When a neutral Ag-on-Al antisite in Ag4Al3 in R3 (28-atom cell) is calculated with HSE06, the D(E) averaged from about 0.4 eV below to about 0.4 eV above EF is 0.230 states/eV per atom.

When Ir4Sc2Mg2B in #139 is calculated with vdW-DF, the D(E) averaged from about 0.4 eV below to about 0.4 eV above EF is 0.283 states/eV per atom.

When Ga substituting for Ge (4-fold site) in La2AgCu4Ge3 in P-4m2 (1 in 12) is calculated with PBEsol, the D(E) averaged from about 0.4 eV below to about 0.4 eV above EF is 0.439 states/eV per atom.

When Nb substituting for Sc in Sc2C in P-3m1 (1 in 18) is calculated with vdW-DF-cx, the D(E) averaged from about 0.4 eV below to about 0.4 eV above EF is 0.864 states/eV per atom.

When SnAg5Sc6 in #71 is calculated with HSE06, the D(E) averaged from about 0.4 eV below to about 0.4 eV above EF is 0.567 states/eV per atom.

We ran HSE06 on neutral interstitial nitrogen (N_i) in Mo3Zr3N4 in #155 (cell size N_atoms = 40) and found that its D(E) averaged from about 0.4 eV below to about 0.4 eV above EF is 0.342 states/eV per atom.

We ran r2SCAN on molybdenum at the hafnium position (Mo_Hf) in HfYBa2O6 in #225 (1 out of 4) (remark: doubtful) and found that its D(E) averaged from about 0.4 eV below to about 0.4 eV above EF is 0.554 states/eV per atom and its cell spin magnetic moment is 1.966 μB.

We ran HSE06 on hydrogen at the oxygen position (H_O) (site 2 of 2) in Ir3Ba2O9 in #197 (1 out of 18) and found that its D(E) averaged from about 0.4 eV below to about 0.4 eV above EF is 0.243 states/eV per atom.

We ran HSE06 on the neutral niobium vacancy (Vac_Nb) (site 3 of 3) in VNb3N4 in #156 (cell size N_atoms = 32) and found that its D(E) averaged from about 0.4 eV below to about 0.4 eV above EF is 0.324 states/eV per atom.

We ran r2SCAN on antimony at the tin position (Sb_Sn) (next to 3 S, 2 Se and 1 Te) in Sn4S3Se2Te3 in #8 (1 out of 8) and found that its D(E) averaged from about 0.4 eV below to about 0.4 eV above EF is 0.244 states/eV per atom.

We ran MS2 on SnSeTe in #62 and found that its D(E) averaged from about 0.4 eV below to about 0.4 eV above EF is 0.202 states/eV per atom.

We ran HSE03 on Zn4CaSi3 in #123 and found that its D(E) averaged from about 0.4 eV below to about 0.4 eV above EF is 0.157 states/eV per atom.

When In5Zr4Sc in #123 is calculated with r2SCAN, the D(E) averaged from about 0.4 eV below to about 0.4 eV above EF is 0.635 states/eV per atom.

When Ga4Ir2Sc in #166 is calculated with rev-vdW-DF2, the D(E) averaged from about 0.4 eV below to about 0.4 eV above EF is 0.465 states/eV per atom.

We ran LAK on palladium at the titanium position (Pd_Ti) in δ-titanium(III) nitride (12.5% Pd doping) and found that its D(E) averaged from about 0.4 eV below to about 0.4 eV above EF is 0.520 states/eV per atom.

When Pt2SnTiSe8 in #2 is calculated with HSE06, the D(E) averaged from about 0.4 eV below to about 0.4 eV above EF is 0.146 states/eV per atom.

When a neutral tantalum antisite on the tellurium site (Ta_Te) in TaZrSe2Te2 in #164 (cell size N_atoms = 24) is calculated with r2SCAN-L, the D(E) averaged from about 0.4 eV below to about 0.4 eV above EF is 0.455 states/eV per atom.

When indium at the tantalum position (In_Ta) in AlTa2C MAX phase in #194 (1 out of 16) is calculated with HSE06, the D(E) averaged from about 0.4 eV below to about 0.4 eV above EF is 0.234 states/eV per atom.

We ran r2SCAN on a neutral Al vacancy (4-fold site) in NbNi2Al3 in P4/mmm (24-atom cell) and found that its D(E) averaged from about 0.4 eV below to about 0.4 eV above EF is 0.490 states/eV per atom.

We ran MS-PBEl on palladium at the platinum position (Pd_Pt) (site 3 of 3) in Pt5Rh in #123 (1 out of 45) and found that its D(E) averaged from about 0.4 eV below to about 0.4 eV above EF is 1.474 states/eV per atom.

We ran r2SCAN on a neutral Ni vacancy in Ti2CoNiSi2 in Pmc21 (24-atom cell) (remark: doubtful: the average over energy may be far from the value at the Fermi level itself, and can even change the other way) and found that its D(E) averaged from about 0.4 eV below to about 0.4 eV above EF is 0.716 states/eV per atom.

We ran r2SCAN+SOC on a neutral aluminum antisite on the platinum site (Al_Pt) in Al3NiPtRh in #99 (cell size N_atoms = 24) and found that its D(E) averaged from about 0.4 eV below to about 0.4 eV above EF is 0.341 states/eV per atom.

When the neutral zirconium vacancy (V_Zr) (site 1 of 3) in Zr6HfN7 in #12 (cell size N_atoms = 28) is calculated with TM, the D(E) averaged from about 0.4 eV below to about 0.4 eV above EF is 0.287 states/eV per atom.

When Sc4YMgSe8 in #160 is calculated with r2SCAN, the D(E) averaged from about 0.4 eV below to about 0.4 eV above EF is 0.539 states/eV per atom.